Computed values

AlAs, F interstitial (Fᵢ), charge state -1 by r²SCAN => distance from F to Al (the 2 nearest Al) 1.96 Å, stretching force constant between F and Al (the 2 nearest Al) 1.3 eV/Å², distance from F to Al (the 3rd to 4th nearest Al) 2.62 Å, stretching force constant between F and Al (the 3rd to 4th nearest Al) -1.0 eV/Å², distance from F to As (the nearest As) 2.78 Å, stretching force constant between F and As (the nearest As) 3.4 eV/Å²